DFT results

Compound & Space group & Functional & Result \\
\hline
orthorhombic Co1 Rh1 Ru1 Ta1 & Pmmm & DFT (r2SCAN) & magnetic moment 0.00 μ_B/atom \\
MgTe & Pmmn & r2SCAN+rVV10 & hole mass along the a-axis 0.39 m₀; c-axis hole effective mass 2.1 m₀; hole effective mass along [010] 8.7 m₀ \\
monoclinic Ni2 O9 V4 & Cc & r2SCAN+U & calculated E$_{g}$^dir 0.46 eV \\
SrMnTi(PO4)3 & Cc & r2SCAN+U & electric field gradient (EFG) V$_{zz}$ at strontium nuclei -13.0 ×10²¹ V/m²; electric field gradient asymmetry η at the strontium nucleus 0.08; Sr quadrupolar coupling magnitude 96.1 MHz; highest zero-field quadrupole resonance frequency of the Sr nuclei 16.0 MHz; electric field gradient (EFG) V$_{zz}$ at manganese nuclei -5.56 ×10²¹ V/m²; electric field gradient asymmetry η at the manganese nucleus 0.45 \\
orthorhombic Cd1 Cs1 Np1 Se3 & Cmcm & r2SCAN+rVV10 & electron effective mass m$_{e}$* along the c direction 1.4 m₀; electron m* (∥ a) 1.5 m₀; electron effective mass along [010] 4.1 m₀ \\
monoclinic F5 Li1 Se1 & Cc & DFT (r2SCAN) & average Bader volume of Li 3.1 Å³; average Bader volume of Se 12.5 Å³; average Bader volume of F 16.2 Å³ \\
orthorhombic C1 V3 Zr1 & Pnma & DFT (r2SCAN) & perceptual lightness L* 78; a* coordinate in CIELAB color space 1; colour coordinate b* 1; colour coordinate C* (CIELAB) 1 \\
rhombohedral Cr1 F6 Mg1 & R$\bar{3}$ & r2SCAN+U & B/G 0.78; v$_{l}$ 4.82 km s⁻¹; transverse speed of sound 3.31 km s⁻¹; mean acoustic wave velocity 3.61 km s⁻¹; Debye temp. 469 K; κ$_{min}$ 1.2 W m⁻¹ K⁻¹ \\
AuBS2 & C2/c & r2SCAN+rVV10 & heat of formation -0.26 eV atom⁻¹ \\
orthorhombic Gd1 S3 Yb1 & Cmcm & DFT (r2SCAN) & heat of formation -2.19 eV atom⁻¹ \\
Y8As3TeSe4 & R-3m & r2SCAN+rVV10 & volume 24.7 Å³ per atom \\
monoclinic As1 Ni5 & C2/m & DFT (r2SCAN) & volume scaling exponent of the magnetic moment 4.84; bulk modulus −V(∂P/∂V) 195 GPa \\